First-principles data

GGA-PBEsol predicts that a (110) film of Y2PtIn (about 10 Å thick (on the ordered crystal's own axes)) has an E_vac − EF of 3.41 eV. HSE03 gives the (110) surface of BaPt₂Sb₂ [C2/m] (14.3 Å thick layer) an E_vac − EF of 3.85 eV. GGA-PBEsol predicts that the (110) surface of O₄TiV [I4₁md] (11.4 Å thick layer) has an E_vac − EF of 5.48 eV. r2SCAN+D3(BJ) predicts that a 2D slab of NbS₆SnW [Cm] (2 layers thick) has an E_vac − EF of 5.88 eV. HSE predicts that a slab model of the (100) surface of GeMn₂SiY (slab thickness of about 8 Å) (remark: doubtful) has an E_vac − EF of 4.20 eV. AM05 predicts that the (001) surface of CaNiIn2 [Cmcm] (11.3 Å film) has an E_vac − EF of 3.79 eV. DFT-LDA predicts that the (101̄0) surface of Ni₂SnZr [P6₃/mmc] (11.0 Å thick layer) has an E_vac − EF of 3.94 eV. HSE gives the (001) surface of Cu₄Ni₅ [I4/mmm] (5.2 Å thick layer) (remark: doubtful: the cells may be in different spin or electronic states, so their differences needn't come from the stated change) an E_vac − EF of 4.23 eV.